crystal & theory & boundary energy [J/m²] & excess volume [Å] \\
\hline
Cu Σ13(320) grain boundary & r2SCAN meta-GGA & 0.849 & 0.282 \\